Mg-doped wurtzite ZnS with Mg on 33.3% of cation sites, stress-free, one quasi-random Zn32Mg16S48 cell by HSE (remark: not checked against measurements) -> lattice parameter a 3.898 Å, c-axis lattice parameter 6.344 Å
h-BN-like AlN with 8.33% Y substitution on the cation sublattice, layers constrained to be planar, clamped to the wurtzite phase's (0001) plane at +3% biaxial strain, one quasi-random Al44Y4N48 cell by DFT-LDA (remark: not checked against measurements) -> lattice parameter a 3.244 Å, c-axis lattice parameter 4.309 Å
perovskite cell of 8 BaZrO$_3$ units with 1 of its barium atoms replaced by cadmium, stress-free, space group Pm, pseudocubic axes a ≤ b ≤ c by GGA-PBEsol (remark: not checked against measurements) -> lattice parameter a 4.155 Å, length of lattice vector b 4.166 Å, c-axis lattice constant 4.169 Å, unit-cell volume per formula unit (V/Z) 72.17 Å3, ⟨B–X–B⟩ angle (B = octahedral cation, X = bridging anion) 165.4 °, maximum absolute deviation of the lattice angles α, β, γ from 90° 0.3 °
zinc blende Al$_{0.75}$Sc$_{0.25}$N co-doped with 8.33% Mg and 8.33% Zr on the cation sites, stress-free, one quasi-random Al28Sc12Zr4Mg4N48 cell by DFT-LDA (remark: not checked against measurements) -> lattice parameter a 4.533 Å
Pca2_1 HfO$_2$:Sr with 3.12% Sr on the cation sublattice and 1.56% compensating plus 1.56% uncompensated V_O on the O sublattice, stress-free, one quasi-random Hf31SrO62 cell by HSE (remark: not checked against measurements) -> lattice parameter a 5.253 Å, unit-cell dimension along the b axis 5.036 Å, c-axis lattice parameter 5.079 Å
(Y + Sb)-doped rutile TiO$_2$ (16-f.u. cell, Ti sites substituted with 1 Y and 1 Sb), lowest arrangement found, stress-free, space group Cm, the ideal rutile cell's axes a ≤ b by GGA-PBEsol (remark: not checked against measurements; the rutile cell can't hold a distortion that may lower it) -> lattice parameter a 4.629 Å, length of lattice vector b 4.629 Å, c-axis lattice constant 2.995 Å, unit-cell volume per formula unit (V/Z) 32.09 Å3, maximum absolute deviation of the lattice angles α, β, γ from 90° 0.6 °
Ruddlesden-Popper Sr5Ti4O13 with 2 K for Sr and 2 Ta for Ti in 2 formula units, lowest arrangement found, stress-free, space group C2, the ideal Ruddlesden-Popper cell's axes a ≤ b by DFT-LDA (remark: not checked against measurements) -> lattice parameter a 3.860 Å, length of lattice vector b 3.860 Å, c-axis lattice constant 36.198 Å, unit-cell volume per formula unit (V/Z) 269.71 Å3, ⟨B–X–B⟩ angle (B = octahedral cation, X = bridging anion) 169.7 °
Na+Ga co-substituted rocksalt ZnO (cation-site fractions: 16.7% Na, 16.7% Ga), stress-free, one quasi-random Zn32Na8Ga8O48 cell by GGA-PBEsol (remark: not checked against measurements) -> lattice parameter a 4.291 Å
periodically repeated stack of (100)-oriented TiO$_2$ and GeO$_2$ layers on a common anatase lattice, 2 and 2 cation planes in turn, stress-free, space group Pmna, the ideal anatase cell's axes by GGA-PBEsol (remark: not checked against measurements) -> lattice parameter a 3.731 Å, length of lattice vector b 3.773 Å, c-axis lattice constant 9.322 Å, unit-cell volume per formula unit (V/Z) 32.80 Å3
layered hexagonal AlN with Hf donors on 6.25% of the cation sublattice and compensating metal-site vacancies on 2.08% of it, flat layers imposed, clamped to the wurtzite phase's (0001) plane at -1% biaxial strain, one quasi-random Al44Hf3N48 cell by r2SCAN+rVV10 (remark: not checked against measurements) -> lattice parameter a 3.107 Å, c-axis lattice parameter 4.551 Å
layered hexagonal (held flat) Al0.75Sc0.25N with Si on 6.25% of the cation sites and compensating vacancies on 2.08% of the cation sites, clamped to the wurtzite phase's (0001) plane at +3% biaxial strain, one quasi-random Al32Sc12Si3N48 cell by r2SCAN+rVV10 (remark: not checked against measurements) -> lattice parameter a 3.309 Å, c-axis lattice parameter 4.346 Å
(Ca, Sn) co-doped layered hexagonal AlN with 4.17% Ca and 4.17% Sn on the cation sites, layers held flat, stress-free, one quasi-random Al44Ca2Sn2N48 cell by r2SCAN+rVV10 (remark: not checked against measurements) -> lattice parameter a 3.333 Å, c-axis lattice parameter 4.214 Å
h-BN-like ZnO with 8.33% Ca substitution on the cation sublattice, layers constrained to be planar, clamped to the wurtzite phase's (0001) plane at -1% biaxial strain, one quasi-random Zn44Ca4O48 cell by DFT-LDA (remark: not checked against measurements) -> lattice parameter a 3.198 Å, c-axis lattice parameter 4.859 Å
zinc blende ZnO co-doped with 16.7% Na and 16.7% B on the cation sites, stress-free, one quasi-random Zn32Na8B8O48 cell by r²SCAN (remark: not checked against measurements) -> lattice parameter a 4.490 Å
Pca2_1 Hf$_{0.5}$Zr$_{0.5}$O$_2$:Mg with 3.12% Mg on the cation sublattice and 1.56% compensating plus 1.56% uncompensated V_O on the O sublattice, stress-free, one quasi-random Zr16Hf15MgO62 cell by r2SCAN+rVV10 (remark: not checked against measurements) -> lattice parameter a 5.227 Å, unit-cell dimension along the b axis 5.040 Å, c-axis lattice parameter 5.069 Å
zb Al$_{0.75}$Sc$_{0.25}$N with 2.08% anion substitution by P, stress-free, one quasi-random Al36Sc12PN47 cell by DFT-LDA (remark: not checked against measurements) -> lattice parameter a 4.478 Å